* an isolated pair of neutral Be and Ba atoms, lowest electronic state found, the interaction energy over the bare nuclei's repulsion: scalar-relativistic r²SCAN (remark: not checked against measurements) φ(r = 0.4 Å) 0.113, φ(r = 0.45 Å) 0.0947, φ(r = 0.5 Å) 0.0799, φ(r = 0.6 Å) 0.0569, φ(r = 0.7 Å) 0.0412, φ(r = 0.8 Å) 0.0307
* otherwise clean (10$\bar{1}$0)-oriented GaN surface, reaction NH3(g) + H* → NH2* + H2(g) (exchange with a surface group; the molecule's H atom bonds to the surface group's H atom, and the rest of the molecule stays on the surface) at a surface Ga atom, cell cross-section 1.32 nm² parallel to the surface: HSE06-D3(BJ)//r²SCAN+rVV10 (remark: not checked against measurements) activation energy from the adsorbed state 1.94 eV, TS energy vs. separated reactants 0.22 eV, reverse activation energy from the adsorbed products 0.54 eV
* amorphous In-Zn oxide (In:Zn = 1:5), O atom (bonded to 4 Zn; 2.96 Å from the defect) at interstitial H (charge -1; as a hydroxyl; nearest metals Zn at 2.4 Å, Zn at 2.4 Å, Zn at 2.6 Å, Zn at 2.8 Å and Zn at 2.9 Å): HSE06 on r²SCAN geometries (remark: such values missed their lab check; a learned potential made the glass; it may ionize in a larger cell; metals trap two of the electrons, and in HSE06 such forms are almost never as stable as charge +1; includes a lasting rearrangement of the glass; the sign means little, as η is near 1) NQCC C_Q for ¹⁷O 1.67 MHz
* amorphous oxide with a metal composition of In:Ga:Zn = 1:4:1, O atom (bonded to 3 Ga; 3.08 Å from the defect) at interstitial H (charge -1; as a hydroxyl; nearest metals Ga at 2.4 Å, Ga at 2.5 Å, Ga at 2.9 Å, In at 3.1 Å and Ga at 3.3 Å): LAK on r²SCAN geometries (remark: such values missed their lab check; a learned potential made the glass; metals trap two of the electrons, and in HSE06 such forms are almost never as stable as charge +1) NQCC C_Q for ¹⁷O -3.80 MHz